First-principles data

## hexagonal Sr2CuAgSb2 [#187]
r2SCAN+rVV10 results
first-order pressure coefficient of the electronic gap: -30.6 meV/GPa
calculated band gap volume deformation potential: 1.48 eV
calculated derivative of the smallest direct gap with respect to ln V: -1.44 eV
incompressibility K: 48.6 GPa

## triclinic Sr3Cr2O8 [#2]
r2SCAN+U results
opposite-spin valence band edge below the VBM: 2.28 eV
spin splitting between the conduction band edges: 0.87 eV

## orthorhombic Au3Al [#59]
DFT (r2SCAN) results
wavelength at the reflectance minimum: 540 nm
dip reflectance: 50 %

## orthorhombic Sr3AlAs3 [#62]
r2SCAN+rVV10 shifted to the HSE06 gap results
n(0): 2.87
clamped-ion dielectric permittivity ε(∞): 8.21
n(589 nm): 3.31
long-wavelength birefringence: 0.072
optical anisotropy Δn (589 nm): 0.097
absorption threshold for vertical transitions at α = 1 μm⁻¹: 1.49 eV

## Ba2ZnF6 [P21/c]
hybrid DFT (HSE06) results
calculated minimum direct band gap: 7.79 eV
calculated fundamental gap including spin–orbit effects: 7.79 eV

## tetragonal YCu2AlSi [#107]
DFT (r2SCAN) results
wavelength at the reflectance minimum: 480 nm
dip reflectance: 40 %

## orthorhombic La4Ni3Ge12 [#25]
DFT (r2SCAN) results
average La Bader charge: 1.47 e
average Ni Bader charge: -0.44 e
average Ge Bader charge: -0.38 e

## monoclinic AuTiF6 [#12]
r2SCAN+U+rVV10 shifted to the HSE06 gap results
n(0): 1.75
clamped-ion dielectric permittivity ε(∞): 3.07
n(589 nm): 1.81
long-wavelength birefringence: 0.122
optical anisotropy Δn (589 nm): 0.174
Abbe number Vd: 11

## orthorhombic Mg2TiPd3 [#65]
DFT (r2SCAN) results
interband imaginary permittivity ε″ at 3 eV: 11
interband imaginary permittivity ε″ at 5 eV: 7.0

## trigonal RbAl(SeO4)2 [#164]
r2SCAN shifted to the HSE06 gap results
absorption threshold for vertical transitions at α = 1 μm⁻¹: 6.17 eV
calculated absorption edge offset above Eg: 0.93 eV
absorption threshold for vertical transitions at α = 10 μm⁻¹: 6.68 eV
α_dir(589 nm): 0.00 per μm
theoretical maximum power conversion efficiency of a 0.5 μm thick solar cell from direct absorption: 0.0 %

## monoclinic MgV2(PO4)2 [#15]
r2SCAN+U results
me* (DOS): 1.5 m_e
effective density of states in the conduction band at 300 K: 4.5e+19 cm⁻³
spacing of the two lowest conduction bands in the spin channel of the CBM: 0.00 eV
density-of-states mass md* for holes: 20 m_e
effective density of states for holes at T = 300 K: 2.2e+21 cm⁻³
ΔE to next VB (same spin): 0.00 eV

## monoclinic Pd6Ag3Ge [#11]
DFT (r2SCAN) results
average Pd Bader charge: -0.15 e
average Ag Bader charge: 0.11 e
average Ge Bader charge: 0.58 e

## triclinic TiF4 [#2]
r2SCAN+rVV10 results
B/G ratio: 1.66
speed of longitudinal sound waves: 3.31 km s⁻¹
speed of sound (transverse waves): 1.91 km s⁻¹
Debye sound velocity vD: 2.12 km s⁻¹
Debye temperature: 270 K
minimum lattice thermal conductivity: 0.72 W m-1 K-1

## orthorhombic RhCu5Au6 [#71]
DFT (r2SCAN) results
average Bader volume per Rh atom: 15.2 Å³
average Bader volume per Cu atom: 10.9 Å³
average Bader volume per Au atom: 17.8 Å³

## monoclinic La3Y4S8 [#12]
DFT (r2SCAN) results
C46: 0.4 GPa

## monoclinic EuAl3(BO3)4 [#5]
DFT (r2SCAN) results
average Eu Bader charge: 2.17 e
average Al Bader charge: 2.61 e
average B Bader charge: 2.43 e
average O Bader charge: -1.64 e

## triclinic Mn4Al11
DFT (r2SCAN) results
total magnetic moment per atom: 0.14 Bohr magnetons per atom

## tetragonal CaCo2P2 [#139]
DFT (r2SCAN) results
magnetization: 0.23 T
spin polarization at EF: 21 %

## orthorhombic CaCuGe2 [#63]
DFT (r2SCAN) results
optical reflectivity R at 450 nm: 46 %
optical reflectivity R at 550 nm: 44 %
optical reflectivity R at 633 nm: 50 %
optical reflectivity R at 650 nm: 52 %

## Ag3InSn2 [Cmcm]
DFT (r2SCAN) results
optical reflectivity R at 450 nm: 74 %
optical reflectivity R at 550 nm: 76 %
optical reflectivity R at 633 nm: 77 %
optical reflectivity R at 650 nm: 78 %

## tetragonal Mg2PoS [#122]
r2SCAN+rVV10 results
splitting of the top two valence bands: 0.02 eV

## BaPd2As2 [I4/mmm]
DFT (r2SCAN) results
average Ba Bader charge: 1.32 e
average Pd Bader charge: -0.31 e
average As Bader charge: -0.35 e

## rhombohedral SrPt2Al [#166]
DFT (r2SCAN) results
4d-projected local density of states at the Fermi level per eV per strontium atom: 0.32
5d-projected local density of states at the Fermi level per eV per platinum atom: 0.20
3p-projected local density of states at the Fermi level per eV per aluminum atom: 0.49

## Na2CdSiO4 [I-4]
DFT (r2SCAN) results
first-neighbor distance r(Si–O): 1.64 angstrom
first-neighbor distance r(Cd–O): 2.17 angstrom
first-neighbor distance r(Na–O): 2.25 angstrom